Compound; Symmetry; Method; Remark; Result
TiMn3RuP4; P2_1/m; r2SCAN+rVV10; -; "density ρ 5.88 g/cm3; E_compound − E_competing phases 108 meV/atom; cohesive energy 4.70 eV per atom; Fermi-level density of states 0.30 per eV per atom"
SrCu2O3; Cmmm; r2SCAN+U; not an altermagnet; "current spin polarization P (maximized over direction) 0.00 %; max. AM spin splitting 0.00 eV; average altermagnetic spin splitting 0.000 eV"
Mo2Fe3Si; P6_3/mmc; DFT (r2SCAN); -; bulk elastic modulus 219 GPa
Li3MnAl3O7; R3m; hybrid DFT (HSE06); -; calculated band gap 3.25 eV